[ωB97M-V/SMD//B3LYP-D4 with no outer waters] [Hg(CH2N5)(OH)(H2O)](aq), T-shaped, singlet, ligand bound by 1 ring N; ligand, in any protonation state: 5-aminotetrazolate: Wiberg bond index (WBI) for Hg–N(ligand ring) = 0.41, Hg–OH Wiberg bond index = 0.46